At the PBEsol level, As substituting for Si in Co3NiSi8 (Pm-3m) (12.5% As) shows a DOS within ~0.4 eV of E_F of 0.254 states/eV per atom.

At the rSCAN level, a neutral Ge-on-Sn antisite in SnSi2Ge3 (P3m1) (24-atom cell) (remark: doubtful) shows a DOS within ~0.4 eV of E_F of 0.028 states/eV per atom.

According to PBEsol, ordered Sn0.25Si0.75 (P-6m2) (remark: doubtful: the k-mesh, or the interpolation on it, may be too coarse) has a DOS within ~0.4 eV of E_F of 0.092 states/eV per atom.

At the r2SCAN level, B substituting for Si (next to 1 Ge and 3 Si) in SnGeSi (P3m1) (25% B) shows a DOS within ~0.4 eV of E_F of 0.194 states/eV per atom.

At the r²SCAN+SOC level, an ultrathin sheet of ordered Zr0.5Ti0.5Te1.5Se0.5 shows a DOS within ~0.4 eV of E_F of 0.304 states/eV per atom.

According to LDA, the v(Ga)^× defect (site 3 of 4) in AsGa4In2Sb5 (Pm) (24-atom supercell) has a DOS within ~0.4 eV of E_F of 0.196 states/eV per atom.

According to GFN1-xTB (tight binding), 1T-PtSe2 (P-3m1) has a DOS within ~0.4 eV of E_F of 0.335 states/eV per atom.

According to PBE, Mo2P4TaW (Cm) has a DOS within ~0.4 eV of E_F of 0.461 states/eV per atom.

At the revPBE+D3(BJ) level, a neutral O interstitial in LiAg2 (P-3m1) (27-atom cell) (remark: doubtful) shows a DOS within ~0.4 eV of E_F of 0.241 states/eV per atom.

At the r2SCAN level, ordered Ga0.5Al0.5Sb (Cm) (remark: doubtful: the cells may differ in a second way, such as a distortion that only some of them made, so their differences needn't come from the stated change) shows a DOS within ~0.4 eV of E_F of 0.346 states/eV per atom.

At the PBE level, O4PtRh (Cmmm) shows a DOS within ~0.4 eV of E_F of 0.550 states/eV per atom.

According to PBE, the v(B)^× defect (site 2 of 2) in B4GeLi (Pmmm) (24-atom supercell) has a DOS within ~0.4 eV of E_F of 0.219 states/eV per atom.